RPBE on r²SCAN geometries predicts that vacancy-mediated Sb diffusion in hexagonal tungsten monocarbide (P-6m2, hexagonal) (replacing carbon, with a carbon-site vacancy as its partner) (remark: the same calculation in r2SCAN missed its lab check) has an activation energy of diffusion at a fixed vacancy concentration of 3.64 eV.
harmonic transition-state theory on rev-vdW-DF2 predicts that the reaction RuCl4* → RuCl3* + Cl* on Al/Ru-terminated RuAl(110) (remark: this method missed its lab check on barriers; it probably has a faster way to split) has a base-10 logarithm of the forward reaction rate constant in s⁻¹ at 200 °C of 7.7, a base-10 logarithm of the forward reaction rate constant in s⁻¹ at 300 °C of 8.6, a base-10 logarithm of the forward reaction rate constant in s⁻¹ at 400 °C of 9.2, a log10 of the reverse reaction rate per site in s⁻¹ at unit coverages and 300 °C of 10.4 and a log10 of the probability of reaction per surface impingement from the gas at 300 °C of 0.0.
DFT (r2SCAN) predicts that substitutional B on the Si site at the Si-core 90° Shockley partial in the basal plane of hexagonal carborundum (P63mc, hexagonal) (4H polytype, Burgers vector 1/3⟨1-100⟩, line along ⟨11-20⟩, glide plane (0001), core structure: glide set, with the single-period reconstruction, one defect per 12.3 Å of line) has a nearest-neighbor distance of B at the dislocation core, charge state 0 of 1.60 Å, a Loewdin partial charge of the boron atom at the dislocation core, for overall defect charge 0 of 0.20 e, a distance from the dislocation core center to the most stable site, q = 0 of 1.7 Å and an excess Voronoi volume, in the undecorated dislocation core, of the lowest-energy site for defect charge 0 of 10.5 %.
r²SCAN+rVV10 predicts that a surface Ti atom (bonded to 5 O, and to O of the adsorbate; 0.8 Å below the adsorbate-free surface's top heavy atom) beside intact adsorbed O3 on bare anatase TiO2(101) (coverage 0.86 per nm²) has a smallest bonded Ti–O distance of 1.82 Å, a max. Ti-O bond distance of 2.04 Å and a Ti–O bond length to the adsorbate of 2.33 Å.
r²SCAN+rVV10 predicts that a C atom (in a molecule with no bond to the surface; bonded to 3 H and C) of intact adsorbed Si(nPr)Cl3 on uncovered (111) face of copper (coverage = 1.14/nm2) (remark: at best metastable, as a reacted form is lower) has a smallest bonded C–H distance of 1.09 Å, a max. C-H bond distance of 1.10 Å, a carbon–carbon bond length of 1.52 Å and a height along the surface normal, measured from the adsorbate-free slab's topmost heavy atom of 3.5 Å.
r²SCAN+rVV10 gives the band of the bend of OH bonded to Hf (2 modes per cell) at the reacting site before the step Hf-O-H* + Zr(NMe2)4 → Hf-O-Zr(NMe2)3* + HNMe2 (earlier: HfCl4 binds at O-H and loses Cl as HCl, then H2O replaces the grafted group's Cl with OH, releasing HCl (three times)) on α-cristobalite SiO2(101) with 4.9 single silanols per nm² (1.6 nm² cell) (remark: not checked against measurements; less sure, as it couples to atoms that were held) a surface-normal component of the infrared intensity per cell of 7.5 km/mol.
RPBE predicts that a single Hf adatom at an A step (with a square microfacet) of Ag(111) (remark: the adatom is metastable, as it's lower once it enters or rearranges the surface) has an energy at the lower step edge relative to the terrace of -0.856 eV.
harmonic transition-state theory on rev-vdW-DF2 predicts that the reaction SiH2I2* → SiH2I* + I* on Si-terminated TaSi2(10-12) precovered with 7.9 CH3O per nm² (1.53 nm² cell) (remark: this method missed its lab check on clean surfaces' barriers; the surface itself rearranges; the layer rearranges into a lower form than its reference; an adsorbed state may be short-lived; it may split as it lands; the layer has a lower arrangement that the search missed; counts from the reactant's rearranged layer; the top may be too high, as its layer is in a higher form than the reactant's; the search may have missed a lower arrangement of the layer; may include a further rebuilding of the surface; the barrier may be far too high, as the top wasn't joined to the reactant; no saddle, as the path falls straight to the products; further bonds break past the saddle) has a base-10 logarithm of the forward reaction rate constant in s⁻¹ at 200 °C of -1.2, a base-10 logarithm of the forward reaction rate constant in s⁻¹ at 300 °C of 1.0 and a base-10 logarithm of the forward reaction rate constant in s⁻¹ at 400 °C of 2.5.
DFT (r2SCAN) gives interstitial H in amorphous In-W-Zn oxide (In:W:Zn = 3:1:2) (155-atom sample no. 4, Fermi level at the conduction band minimum, against ½H2) (remark: a learned potential made the glass; not checked against measurements) a lowest defect formation energy over all sites, charge state +1 of -1.17 eV and a formation energy E_f at the most favorable site for charge -1, with the -1 state restricted to the hydride of 0.25 eV.
DD-PBE0 on HSE06 geometries predicts that a F-for-O substitution adjacent to a S-for-O substitution in monoclinic hafnium(IV) oxide (charge 0, spin 1/2, on the O site with 3 Hf at a mean 2.08 Å and the O site with 3 Hf at a mean 2.08 Å, about C1 symmetry, nucleus: F with 3 Hf at 2.14 to 2.30 Å, part of the defect, 2.3 Å from the atom with the most spin) (remark: this charge is never the stable one) has an isotropic ¹⁹F hyperfine coupling constant of 68.4 MHz, an axial component b of the fluorine-19 hyperfine interaction (A∥ = a_iso + 2b) of 15.7 MHz and an integrated spin magnetization in the atom's Voronoi volume of 0.048 electrons.
r²SCAN+rVV10 on rescaled rev-vdW-DF2 geometries predicts that atomic F adsorbed as a layer on the Si-terminated (111) face of NiSi2 (9.8 × 10¹⁴ F atoms/cm²) (remark: the same calculation in rev-vdW-DF2 missed its lab check on pure metals; metastable, as a structure with another adatom moved lies lower) has a mean adsorption energy per F atom, F taken from gaseous HF minus ½ H2, negative if exothermic of -1.34 eV.
DD-r²SCAN predicts that a vacancy of O in theta-Al2O3 (C2/m) (on the O site with 3 Al neighbours at a mean 1.79 Å, net spin 0 μB at charge 0 and 1 μB at charge -1) (remark: such barriers missed their lab check, and real ones can be far lower) has a classical barrier for electron capture at charge state 0 (configuration-coordinate diagram) of 0.03 eV and an activation barrier for capture of an electron at charge 0, Marcus model of 0.03 eV.
hybrid DFT (HSE06) predicts that a vacant O site with SH introduced, near the interface of amorphous SiO2 on amorphous InGaZnO4 (0.8 Å into the a-InGaZnO4 from interface 1) (remark: one site in one model; shallow levels aren't counted; the passivant doesn't stay bonded at the defect; includes a wider rearrangement of the stack; a more oxidized form may be more stable) has a stable defect charge at EF − EV = 0, with EV that of a-InGaZnO4 of 6 e and a stable charge q with the Fermi energy at the amorphous InGaZnO4 conduction-band edge of 1 e.
rev-vdW-DF2 gives N_ad on the (100) face of Mo (weakest-bound N at 10.1 atoms/nm² (8/cell), most stable site, others still adsorbed) a height of the nitrogen atom over the uppermost atoms of the pristine surface of 0.53 Å, a r(N–nearest Mo) of 2.03 Å, a nearest-neighbor N–N distance between this atom and the rest of the layer of 2.96 Å and a net charge on nitrogen (Bader partitioning) of -1.37 e.
ωB97M-V//ωB97X-D3(BJ) gives the gas-phase abstraction SiH(N(CH3)2)3 + Cl → Si(N(CH3)2)3 + HCl a ΔH_rxn at 298 K of -30.3 kJ/mol, a free enthalpy of reaction ΔrG at 100 °C and 1 bar of -45.7 kJ/mol, a free enthalpy of reaction ΔrG at 200 °C and 1 bar of -49.6 kJ/mol, a free enthalpy of reaction ΔrG at 300 °C and 1 bar of -53.4 kJ/mol and a free enthalpy of reaction ΔrG at 400 °C and 1 bar of -57.0 kJ/mol.
harmonic transition-state theory on RPBE//rev-vdW-DF2 predicts that the Langmuir–Hinshelwood step BH3* + Cl* → BH2* + HCl* on the (111) surface of Ir precovered with 7.8 Cl per nm² (supercell area of 1.03 nm²) (remark: the layer rearranges into a higher form than its reference, and a lower one may exist; the search may have missed a lower arrangement of the layer; further bonds break past the saddle) has a common logarithm of the rate constant of the forward reaction in s⁻¹ per site, at 200 °C and unit coverages of 3.7, a common logarithm of the rate constant of the forward reaction in s⁻¹ per site, at 300 °C and unit coverages of 5.4 and a common logarithm of the rate constant of the forward reaction in s⁻¹ per site, at 400 °C and unit coverages of 6.5.
hybrid DFT (HSE06) gives an Al atom (bonded to 4 O at 1.80 to 1.88 Å; 1.9 Å from the defect's centre; 4.1 Å into the amorphous Al2O3 from the interface) at an O vacancy (charge +1; spin moment 1 μB; 4.4 Å into the amorphous Al2O3 from the interface) in a stack of a-Al2O3/β-Ga2O3(-201) (remark: one small model of the interface; the glass has partly ordered) an IAO-derived net atomic charge q(Al) in the ground state of 1.09 e.
DFT (r2SCAN) predicts that an O atom (bonded to 3 In; 3.15 Å from the defect) at an O vacancy (charge +2; the missing O was bonded to 4 In; nearest metals In at 2.2 Å, In at 2.4 Å, In at 2.7 Å, In at 2.8 Å and In at 3.5 Å) in amorphous In-Ga-Zn oxide (In:Ga:Zn = 10:1:1) (remark: such values missed their lab check; a learned potential made the glass) has a ¹⁷O quadrupolar coupling constant C_Q of 4.92 MHz and an asymmetry parameter of the nuclear quadrupole interaction of 0.28.
r²SCAN+rVV10 predicts that the reaction N-H* + Mg(EtCp)2 → N-Mg(EtCp)* + EtCpH (first ligand exchange) on β-Si3N4(0001) slab with 6.0 NH2 and 6.0 NH surface sites per nm² (cell area 1.50 nm²) has a TS partial charge on the reacting H atom (Hirshfeld partitioning) of 0.05 e, a TS partial charge on the reacting Mg atom (Hirshfeld partitioning) of 0.48 e, a slab HOMO energy vs. vacuum after reaction (any gas-phase product removed) of -4.96 eV, an energy of the slab's lowest unoccupied state relative to the vacuum level after reaction and removal of any gas-phase product of -1.13 eV and an outward dipole moment change Δμ per cell after the reaction step, relative to the surface before it, excluding any gas-phase product of -0.59 e Å.
DFT (r2SCAN) gives V_Zn-mediated Cd_Zn diffusion in sphalerite (zinc monosulfide) (path: the lowest for long-range travel, charge -2) (remark: not checked against measurements) a migration barrier of 1.38 eV.
DFT (r2SCAN) predicts that an extra S atom in amorphous Ti42Si8N50 (in one cell, at the highest saddle of the easiest endless path, with nearby atoms Ti 2.15, Ti 2.33, Ti 2.52 Å away) (remark: a learned potential made the glass) has a S net atomic charge (Bader partitioning) of -1.15 e, an estimated sulfur partial volume v_S of 17.0 Å³ and a maximum host-atom displacement d_max (found for nitrogen) of 1.39 Å.
rev-vdW-DF2 gives the band of the Si-H stretch of SiH bonded to three Si (one mode per cell) at the reacting site after the step Ge2H6(g) → Ge2H5* + H* (at neighbouring atoms of two dimers in one row (bare Si and bare Ge)) on clean, 2×1-reconstructed (001) face of silicon (2.4 nm² surface cell) (remark: the product may have lower forms) a wave number (harmonic) of 2055 1/cm.
DFT (r2SCAN) gives tetragonal niobium trialuminide (I4/mmm, tetragonal) (D022 structure, uniaxial tension along [001] at a constant hydrostatic tension of 2 GPa, all other stress components relaxed, stress and strain measured from the hydrostatic state) a strain perpendicular to both the pulling direction and [100] at 15% axial extension of -1.0 %.
PW6B95-D3(BJ)//ωB97X-D3(BJ) gives the homogeneous gas reaction Al(C2H5)3 + CF3 → Al(C2H4)(C2H5)2 + CHF3 (abstraction route) a ΔH_rxn at 298 K of -87.5 kJ/mol.
PBE0-D3(BJ) on r²SCAN+rVV10 geometries gives the reaction Si-CH3 + H2S → Si-SH + CH4 of one molecule with one Si-CH3 bond in amorphous Si40C44H60 (SiC:H, [H] = 42 at.%) (for one 1.85 Å bond chosen for a low-energy transition state, attacked Si bonded to 4 C, leaving C bonded to 3 H and 1 Si at 105°, 111° and 116° to that bond) (remark: the same calculation in r2SCAN+rVV10 missed its lab check on reaction energies; the glass is a bond-switching model) an overall reaction energy from the separated molecule and glass to the reacted glass and gaseous by-product (negative if exothermic) of -0.79 eV.
hybrid DFT (HSE06) gives an O atom (bonded to 2 Si at 1.75 Å and 1 Hf at 2.19 Å; 4.4 Å from the defect's centre; 0.3 Å into the amorphous SiO2 from the interface) at an O vacancy (charge +2; 1.9 Å into the amorphous SiO2 from the interface) in a stack of monoclinic HfO2(001) film on an amorphous SiO2 substrate (remark: one small model of the interface; includes a wider rearrangement of the stack) an IAO-derived net atomic charge q(O) in the ground state of -0.88 e.
HISS predicts that O vacancy in the vicinity of the a-Al2O3/a-HfO2 interface (0.9 Å into the a-HfO2 from interface 1) (remark: one site in one model; a metastable level in HSE06; the defect moves or rebonds away from this site; a nearby site is lower; a lower state of another sort isn't counted; a lower structure may be missing; the same calculation in HSE06 missed its lab check) has a (+2/+1) charge transition level above the a-HfO2 VBM of 5.64 eV.
DFT (r2SCAN) predicts that a Ga atom (bonded to 5 O at 1.83 to 2.31 Å) in non-crystalline In-Ga oxide of metal composition In:Ga = 1:5 (quenched structure 7, no defects) (remark: such values missed their lab check; a learned potential made the glass; the sign means little, as η is near 1) has a ⁷¹Ga QCC (C_Q) of -10.8 MHz and an asymmetry parameter of the nuclear quadrupole interaction of 0.90.
DFT (PBEsol) predicts that cubic cobalt monoaluminide (Pm-3m, cubic) ((112)[-1-11] shear loading, all other σij = 0) has a true shear stress at a shear strain of 42% of 12.3 GPa and a true shear stress at a shear strain of 45.5% of 11.7 GPa.
HISS predicts that Fe on Ga's site next to a vacancy of N in wurtzite GaN (P63mc) (net spin 4 μB at charge 0 and 3 μB at charge -1) (remark: such barriers missed their lab check, and real ones can be far lower) has a classical barrier for electron capture at charge state 0 (configuration-coordinate diagram) of 0.02 eV, an activation barrier for capture of an electron at charge 0, Marcus model of 0.02 eV, a hole capture barrier Eb (classical, CCD, initial charge state q = -1) of 1.66 eV and a non-radiative hole-capture barrier by Marcus theory, starting from charge state -1 of 1.27 eV.
rev-vdW-DF2 predicts that the reaction CH2* + O* → CH* + OH* on Rh(100) (remark: not checked against measurements) has a reaction energy with each species adsorbed separately of -0.80 eV.
r²SCAN on r²SCAN+rVV10 geometries predicts that a surface Cu atom (bonded to O, and to C of the adsorbate; 0.7 Å below the adsorbate-free surface's top heavy atom) beside reacted SiMe3Cl (split into C3H9Si (on Cu and O) and Cl (on Cu)) on pristine Cu2O (111) facet (coverage = 0.81/nm2) (remark: another termination may be more stable; the surface is metastable, as it has a lower form; includes a rearrangement of the slab; other products may be lower) has a Cu Bader charge (ground state) of 0.47 e and a Bader charge of Cu with the core hole (hole charge included) of 1.01 e.